{"formula": "CaMgRhGe2", "sg": "I-4m2", "xc": "r2SCAN", "g(EF) [per eV per atom]": 0.59}
{"formula": "YScTe2", "sg": "R3m", "xc": "r²SCAN+rVV10", "g(EF) [per eV per atom]": 0.38}
{"formula": "HoTc2", "sg": "P6_3/mmc", "xc": "r2SCAN", "g(EF) [per eV per atom]": 1.12}
{"formula": "YIn2GeTe4", "sg": "P2/m", "xc": "r²SCAN+rVV10", "g(EF) [per eV per atom]": 0.37}
{"formula": "Cu2InSe3", "sg": "Cc", "xc": "r2SCAN", "g(EF) [per eV per atom]": 0.47}
{"formula": "Ti (titanium)", "sg": "Ibam", "xc": "r2SCAN", "g(EF) [per eV per atom]": 1.00}
{"formula": "NaSc4F12", "sg": "I4/mmm", "xc": "r2SCAN", "g(EF) [per eV per atom]": 0.28}
{"formula": "CrIrPt2", "sg": "P4/mmm", "xc": "r2SCAN", "g(EF) [per eV per atom]": 1.06}
{"formula": "VFe4Rh", "sg": "F-43m", "xc": "r2SCAN", "g(EF) [per eV per atom]": 1.16}
{"formula": "MgCuAu14", "sg": "P4/mmm", "xc": "r2SCAN", "g(EF) [per eV per atom]": 0.27}
{"formula": "YAgGe2", "sg": "P4/mmm", "xc": "r2SCAN", "g(EF) [per eV per atom]": 0.39}
{"formula": "La2AuTe", "sg": "Cmcm", "xc": "r²SCAN+rVV10", "g(EF) [per eV per atom]": 0.76}
{"formula": "TaPt6Al", "sg": "P4/mmm", "xc": "r2SCAN", "g(EF) [per eV per atom]": 0.16}
{"formula": "La2NiPdAs2", "sg": "P-6m2", "xc": "r2SCAN", "g(EF) [per eV per atom]": 0.22}
{"formula": "Ca3Au9Ga2", "sg": "Pnnm", "xc": "r2SCAN", "g(EF) [per eV per atom]": 0.33}
{"formula": "Pt2HfGa", "sg": "P6_3/mmc", "xc": "r2SCAN", "g(EF) [per eV per atom]": 0.41}
{"formula": "Ba2IrZn2", "sg": "C2/m", "xc": "r2SCAN", "g(EF) [per eV per atom]": 0.52}
{"formula": "BaSrZnGa", "sg": "R3m", "xc": "r²SCAN+rVV10", "g(EF) [per eV per atom]": 0.52}
{"formula": "PdZnAl", "sg": "I4mm", "xc": "r2SCAN", "g(EF) [per eV per atom]": 0.27}
{"formula": "Y2FeAuC", "sg": "P4/mmm", "xc": "r2SCAN", "g(EF) [per eV per atom]": 0.36}
{"formula": "CaCoIn4", "sg": "Cmcm", "xc": "r2SCAN", "g(EF) [per eV per atom]": 0.44}
{"formula": "Sr2Ni7", "sg": "R-3m", "xc": "r2SCAN", "g(EF) [per eV per atom]": 0.73}
{"formula": "V5B2P", "sg": "I4/mcm", "xc": "r2SCAN", "g(EF) [per eV per atom]": 0.26}
{"formula": "Hf4CuC2", "sg": "Cmcm", "xc": "r2SCAN", "g(EF) [per eV per atom]": 0.40}
{"formula": "TiFePdGa", "sg": "F-43m", "xc": "r2SCAN", "g(EF) [per eV per atom]": 0.43}
{"formula": "BaCu2Zn2As3", "sg": "Cmcm", "xc": "r2SCAN", "g(EF) [per eV per atom]": 0.31}
{"formula": "VRh2Cu", "sg": "Fm-3m", "xc": "r2SCAN", "g(EF) [per eV per atom]": 0.25}
{"formula": "V12Fe3Ni", "sg": "Pmmm", "xc": "r2SCAN", "g(EF) [per eV per atom]": 0.67}
{"formula": "Ba3Ag2Si2", "sg": "C2/m", "xc": "r2SCAN", "g(EF) [per eV per atom]": 0.67}
{"formula": "ScAuZnIn", "sg": "F-43m", "xc": "r2SCAN", "g(EF) [per eV per atom]": 0.28}
{"formula": "ErCu4Ag", "sg": "F-43m", "xc": "r2SCAN", "g(EF) [per eV per atom]": 0.56}
{"formula": "BaCu2Ga2", "sg": "C2/c", "xc": "r2SCAN", "g(EF) [per eV per atom]": 0.30}